Calculated properties

## Si0.5Ge0.5(100)-(2×1) slab with one H adsorbed on each atom of the surface dimers, reaction Ge-H* + HfCl4 → Ge-HfCl3* + HCl, 1.22 nm² periodic slab model
rev-vdW-DF2//r²SCAN+rVV10 results
remark: r2SCAN+rVV10 missed its lab check on barriers; one random arrangement of the alloy
activation barrier (from the adsorbed state): 1.37 eV
transition-state energy (relative to the separated reactants): 0.93 eV

## amorphous SiOCN with 11% H (modelled as Si40O40N18C10H14), reaction Si-O + NH3 → Si-NH2 + H-O of one molecule with one Si-O bond, at one 1.68 Å bond picked for a low transition state, with the attacked Si bonded to 2 O, 1 N and 1 C, and the leaving O to 2 Si at an angle of 153° to the bond
PBE0-D3(BJ) on r²SCAN+rVV10 geometries results
remark: barely checked against measurements; the glass is a bond-switching model; other bonds change too; probably about 0.2 eV too low, to judge by coupled cluster on molecules; the highest of 2 saddles; includes the molecule's move from another atom, where it may react more easily
activation barrier (from the molecule's lowest state beside the bond): 0.87 eV

## GaN(000-1) with adsorbed H, reaction Mg(C5H5)2(g) + H* → MgC5H5* + C5H6(g) (exchange with a surface group; the molecule's C atom bonds to the surface group's H atom, and the rest of the molecule stays on the surface) at a surface N atom, 3/4 ML H, 1.05 nm² supercell
r²SCAN+rVV10 results
remark: not checked against measurements; a lower path may exist
activation barrier (from an intermediate): 1.46 eV
transition-state energy (relative to the separated reactants): 0.43 eV
reverse barrier (from an intermediate): 0.58 eV

## amorphous Ta2O5 with 4.7 OH/nm², reaction O-H* + AlEt3 → O-AlEt2* + C2H6 (first ligand exchange), 1.27 nm² simulation cell
RPBE//r²SCAN+rVV10 results
remark: r2SCAN+rVV10 missed its lab check on barriers; one patch of a glass that a learned potential made
activation barrier (from the adsorbed state): -0.03 eV
transition-state energy (relative to the separated reactants): -0.12 eV
reverse barrier (from the adsorbed products): 1.23 eV

## ZrF4(100) in the β phase, ligand transfer F* + TiCl4 → Cl* + TiFCl3, which hands Cl to a top Zr atom (originally bonded to 6 F), in-plane supercell area: 1.54 nm2
ωB97M-V//r²SCAN+rVV10 results
remark: r2SCAN+rVV10 missed its lab check on barriers; a higher saddle may lie on the way; a lower path may exist; the saddle may be that of another motion
activation barrier (from the adsorbed state): 0.43 eV
transition-state energy (relative to the separated reactants): -0.51 eV
reverse barrier (from the adsorbed products): 0.07 eV
overall barrier (largest rise from any state to a later one, desorption included): 0.97 eV

## hydroxylated monoclinic ZrO2 (-111) surface with a bridging OH density of 4.5 nm⁻², reaction C6H11* + H2O → C6H12O + H* at a full inhibitor layer of 3-hexyne (bound by hexyne + H* → C6H11*; 3.0 per nm²), 1.33 nm² periodic slab model
ωB97M-V//r²SCAN+rVV10 results
remark: r2SCAN+rVV10 missed its lab check on layers' densities and losses; a higher saddle may lie on the way
activation barrier (from the adsorbed state): 2.89 eV
transition-state energy (relative to the separated reactants): 1.66 eV

## otherwise unpassivated Al0.25Ga0.75N(10-10) surface, reaction NH3(g) + CH3* → NH2* + CH4(g) (exchange with a surface group; the molecule's H atom bonds to the surface group's C atom, and the rest of the molecule stays on the surface) at a surface Ga atom, H bonded to a neighbouring N, A = 1.29 nm² per cell
RPBE//r²SCAN+rVV10 results
remark: not checked against measurements; a higher saddle may lie on the way; one random arrangement of the alloy; the barrier may be largely the molecule's release from another site; the saddle covers only a later part of the step
activation barrier (from the adsorbed state): 1.48 eV
transition-state energy (relative to the separated reactants): 0.48 eV
reverse barrier (from the adsorbed products): 0.74 eV

## α-cristobalite SiO2(101) with 4.9 single silanols per nm², reaction O-Hf(C5H5)(NMe2)2* → O-Hf(C5H5)(NMeCH2)* + HNMe2 (hydrogen transfer between ligands; following O-H* + HfCp(NMe2)3 → O-Hf(C5H5)(NMe2)2* + HNMe2; the grafted Hf is bonded to one O of the surface), 1.63 nm² cell
rev-vdW-DF2//r²SCAN+rVV10 results
remark: not checked against measurements
activation barrier: 1.48 eV
reverse barrier (from the adsorbed products): 0.75 eV

## H-terminated Si(111) with one H per top-layer Si atom, etch step Cl2(g) → Cl (on a further Si) + Cl (on a further Si), with the surface's Si-Si and Si-Si and Si-H parted (the first reaction of Cl2 near the Si-Si back bond of (*Si)2SiCl2; once the site has reacted with 1 HCl), in-plane supercell area: 1.15 nm2
RPBE//r²SCAN+rVV10 results
remark: r2SCAN+rVV10 missed its lab check on barriers; another bond may react more easily
activation barrier (from the adsorbed state): 0.72 eV
transition-state energy (relative to the separated reactants): 0.92 eV
reverse barrier: 1.17 eV
overall barrier (largest rise from any state to a later one): 0.92 eV

## clean (10-10) facet of AlN, etch step CH3Cl(g) → CH3 (on 1 Al and 1 N) + Cl (on 1 Al) (CH3Cl breaking its C-Cl bond), lateral cell size: 0.93 nm²
rev-vdW-DF2//r²SCAN+rVV10 results
remark: not checked against measurements
activation barrier (from the adsorbed state): 1.15 eV
transition-state energy (relative to the separated reactants): 0.22 eV
reverse barrier: 2.79 eV

## otherwise uncovered germanium (001) surface with 2×1 periodicity, reaction BH* → B* + H* (decomposition of an adsorbed fragment; the group's H moves to a surface Ge atom that is bonded to its site) bridging neighbouring atoms of two dimers in one row (Ge and Ge), 2.56 nm² simulation cell
HSE06-D3(BJ)//r²SCAN+rVV10 results
remark: r2SCAN+rVV10 missed its lab check on barriers; a higher saddle may lie on the way; other bonds change too; the surface rearranged as it relaxed
activation barrier: 2.07 eV
reverse barrier: 1.14 eV

## amorphous Si3N4 film surface with NH2 and NH site densities of 4.3 and 4.3 nm⁻², respectively, reaction N-H* + Hf(MeCp)2Me2 → N-Hf(MeCp)2Me* + CH4 (Hf(MeCp)2Me2 = dimethylbis(methylcyclopentadienyl)hafnium), 2.33 nm² periodic slab model
HSE06-D3(BJ)//r²SCAN+rVV10 results
remark: r2SCAN+rVV10 missed its lab check on barriers; its edge-sharing tetrahedra may be unusually reactive; one patch of a glass that a learned potential made; the slab has a lower form
activation barrier (from the adsorbed state): 0.98 eV
transition-state energy (relative to the separated reactants): -0.03 eV